First-principles data

* double perovskite Ba2LiOsO6, neutral Li antisite on the Os site (Li(Os)), 40-atom cell: AM05 density of states within about 0.4 eV of the Fermi energy 0.461 states/eV per atom
* Ti6MoWSi8 (Cmmm, #65): PBEsol density of states within about 0.4 eV of the Fermi energy 0.605 states/eV per atom, enthalpy of mixing ΔH_mix from the Pmmm end members Ti3MoSi4 and Ti3WSi4 -0.469 meV per atom
* HfNb2Mo3N6 (P312, #149), W incorporated on the Nb sublattice (W(Nb)) (site 2 of 2), 1 in 6: optB88-vdW density of states within about 0.4 eV of the Fermi energy 0.400 states/eV per atom
* BaAgZn2 (R-3m), neutral B interstitial, 32-atom cell: r2SCAN+SOC density of states within about 0.4 eV of the Fermi energy 0.548 states/eV per atom
* Ni2TlSe2 (I4/mmm), neutral Se-on-Ni antisite, 25-atom cell: PBEsol density of states within about 0.4 eV of the Fermi energy 0.779 states/eV per atom
* TiNbMo6 (P4/mmm, #123): v2-sregTM density of states within about 0.4 eV of the Fermi energy 0.650 states/eV per atom
* V2FeNi3Zn6 (I4mm, #107): r2SCAN (remark: doubtful) density of states within about 0.4 eV of the Fermi energy 0.497 states/eV per atom, electron spin polarization in an energy window around EF -17.29 %, largest local spin magnetic moment μ_spin 2.929 μB, enthalpy of mixing ΔH_mix from the P4/mmm end members VNi2Zn3 and VFe2Zn3 -6.133 meV per atom
* MnP-type PdSi (Pnma), Ti substituting for Pd, 1 in 16: r2SCAN density of states within about 0.4 eV of the Fermi energy 0.320 states/eV per atom
* Ir3Rh (C2/m, #12), neutral missing Ir atom (V(Ir)) (site 2 of 3), 32-atom cell: PBEsol density of states within about 0.4 eV of the Fermi energy 1.043 states/eV per atom
* Hf2ZrTiO2 (C2/m): r2SCAN density of states within about 0.4 eV of the Fermi energy 0.291 states/eV per atom, enthalpy of mixing ΔH_mix from the P2/m end members HfTiO and HfZrO 27.24 meV per atom
* LaZn2GeC (Cmcm, #63): AM05 density of states within about 0.4 eV of the Fermi energy 0.389 states/eV per atom
* Be4B (P4/nmm), neutral Be vacancy (11-fold site), 40-atom cell: r2SCAN density of states within about 0.4 eV of the Fermi energy 0.104 states/eV per atom
* La8RhGe5 (I-4, #82), neutral interstitial N atom (N(i)), 28-atom cell: r2SCAN density of states within about 0.4 eV of the Fermi energy 0.412 states/eV per atom
* diamond-cubic Ge (Fd-3m): PBEsol density of states within about 0.4 eV of the Fermi energy 0.060 states/eV per atom
* CoNi2InSb (P-6m2), neutral Sb vacancy, 30-atom cell: HSE06 (remark: doubtful: the cells may be in different spin or electronic states, so their differences needn't come from the stated change) density of states within about 0.4 eV of the Fermi energy 0.356 states/eV per atom
* Mg2AgGeTe4 (I-42m, #121), Ga incorporated on the Ge sublattice (Ga(Ge)), 1 in 5: MVS density of states within about 0.4 eV of the Fermi energy 0.251 states/eV per atom
* BaLaAl2Ge2 (P-3m1, #164): HSE06 density of states within about 0.4 eV of the Fermi energy 0.370 states/eV per atom
* PtNi3Si2 (P4mm, #99), neutral missing Si atom (V(Si)) (next to 8 Ni and 1 Pt), 24-atom cell: r2SCAN density of states within about 0.4 eV of the Fermi energy 0.458 states/eV per atom
* Nb4Mo8Ir3Rh (Cm, #8): PBEsol density of states within about 0.4 eV of the Fermi energy 1.043 states/eV per atom, highest zone-center phonon frequency of the computed cell 308.1 1/cm, enthalpy of mixing ΔH_mix from the Ama2 end members NbMo2Ir and NbMo2Rh -0.632 meV per atom
* InGa3AsSb3 (Cm), neutral Sb vacancy (next to 5 Ga and 2 Sb), 32-atom cell: r2SCAN+SOC density of states within about 0.4 eV of the Fermi energy 0.364 states/eV per atom
* BaIn2Sb (P4mm, #99), neutral In antisite on the Ba site (In(Ba)), 32-atom cell: PBEsol density of states within about 0.4 eV of the Fermi energy 0.282 states/eV per atom
* TiMnRuSi (F-43m, #216), neutral Ru antisite on the Ti site (Ru(Ti)), 32-atom cell: PBEsol density of states within about 0.4 eV of the Fermi energy 0.810 states/eV per atom, electron spin polarization in an energy window around EF -37.86 %, net spin magnetization integrated over the cell 6.839 μB, largest local spin magnetic moment μ_spin 1.136 μB
* Heusler HoAg2In, Mg incorporated on the In sublattice (Mg(In)), 1 in 8: PBEsol (remark: doubtful: the cells may be in different spin or electronic states, so their differences needn't come from the stated change) density of states within about 0.4 eV of the Fermi energy 1.475 states/eV per atom, electron spin polarization in an energy window around EF -69.29 %
* TaNb3C2N2 (P-6m2, #187), neutral missing Ta atom (V(Ta)), 32-atom cell: r2SCAN density of states within about 0.4 eV of the Fermi energy 0.323 states/eV per atom
* Fe3Co3Ni4 (P3m1, #156), Cu incorporated on the Ni sublattice (Cu(Ni)) (next to 3 Fe and 9 Ni), 6.25% Cu: HLE17 density of states within about 0.4 eV of the Fermi energy 0.880 states/eV per atom, electron spin polarization in an energy window around EF -74.26 %, largest local spin magnetic moment μ_spin 2.789 μB
* HfTi3N (Pmn21), neutral N vacancy, 30-atom cell: r2SCAN density of states within about 0.4 eV of the Fermi energy 0.794 states/eV per atom
* MgCu2SbS4 (I-42m, #121), Li incorporated on the Cu sublattice (Li(Cu)), 1 in 8: r2SCAN+SOC density of states within about 0.4 eV of the Fermi energy 0.308 states/eV per atom
* LaMnGe (P4/nmm), neutral Mn-on-La antisite, 24-atom cell: r2SCAN (remark: doubtful: it relaxed to a cell whose proportions differ from the given one's by over 8%) density of states within about 0.4 eV of the Fermi energy 0.633 states/eV per atom, electron spin polarization in an energy window around EF -43.84 %, net spin magnetization integrated over the cell 35.95 μB, largest local spin magnetic moment μ_spin 4.518 μB
* La2Au (Pnma, #62), Ag incorporated on the Au sublattice (Ag(Au)), 1 in 8: r2SCAN density of states within about 0.4 eV of the Fermi energy 0.911 states/eV per atom
* Fe3Co3Pd (I4mm): BEEF-vdW density of states within about 0.4 eV of the Fermi energy 0.813 states/eV per atom, electron spin polarization in an energy window around EF -58.91 %, largest local spin magnetic moment μ_spin 2.817 μB
* VNi6In (P4/mmm), neutral In-on-Ni antisite (next to 8 Ni and 4 V), 32-atom cell: LDA density of states within about 0.4 eV of the Fermi energy 0.816 states/eV per atom
* SrCa2YPt (P4/mmm, #123), neutral Ca antisite on the Y site (Ca(Y)), 30-atom cell: HSE06 density of states within about 0.4 eV of the Fermi energy 0.643 states/eV per atom